crystal	symmetry	functional	result
Ca15Sn16OsO48	R3	B3LYP	total magnetic moment per atom 0.00 μB/atom
Tl4In2Cr3HfTi2Se16	C2	r²SCAN	ρ$_{calc}$ 6.01 g/cm3; formation energy with respect to competing phases 39 meV per atom; cohesive energy per atom 3.74 eV atom⁻¹; DOS(E$_{F}$) 0.27 per eV per atom